PtAuBi2 (R-3m), neutral Au vacancy, 28-atom cell
functional: AM05
mean density of states in a window of roughly ±0.4 eV centred on E$_F$: 0.446 states/eV per atom

HfNiP$_2$ (No. 129), neutral C interstitial defect, 32-atom cell
functional: GGA-PBEsol
remark: doubtful: the average over energy may be far from the value at the Fermi level itself, and can even change the other way
mean density of states in a window of roughly ±0.4 eV centred on E$_F$: 0.403 states/eV per atom

NiMn$_5$S$_8$ (No. 119), Ti on the Mn site (6-fold site), 1 in 10
functional: r²SCAN
mean density of states in a window of roughly ±0.4 eV centred on E$_F$: 0.486 states/eV per atom
spin polarization near the Fermi level: 14.45 %
net μ$_{spin}$ per cell: 10.74 Bohr magnetons
maximum atom-resolved spin moment: 3.888 Bohr magnetons

Al$_4$AgAu$_3$La$_2$ (No. 115)
functional: GGA-PBEsol
mean density of states in a window of roughly ±0.4 eV centred on E$_F$: 0.553 states/eV per atom

Co$_4$LaB (No. 191), Ni on the Co site (6-fold site), 12.5% Ni
functional: DFT-LDA
mean density of states in a window of roughly ±0.4 eV centred on E$_F$: 1.277 states/eV per atom
spin polarization near the Fermi level: -37.67 %
net μ$_{spin}$ per cell: 4.539 Bohr magnetons
maximum atom-resolved spin moment: 1.444 Bohr magnetons

Sn$_3$Pt$_2$ (No. 194), Ag on the Sn site (10-fold site), 16.7% Ag
functional: GGA-PBEsol
mean density of states in a window of roughly ±0.4 eV centred on E$_F$: 0.346 states/eV per atom

ScIr2NiB (P4/mmm), neutral Ni-on-Ir antisite, 30-atom cell
functional: DFT-LDA
mean density of states in a window of roughly ±0.4 eV centred on E$_F$: 0.332 states/eV per atom

Cu$_4$CaSi$_3$ (No. 123)
functional: optB88-vdW
mean density of states in a window of roughly ±0.4 eV centred on E$_F$: 0.366 states/eV per atom